crystal  case  functional  remark  distance from the Cr atom to its nearest neighbour, O (charge -1) [Å]  displacement of the Cr atom from the lattice site (charge -1) [Å]
anatase (titanium dioxide)  Cr_Ti  hybrid DFT (HSE06)  this charge state isn't settled  1.97  0.01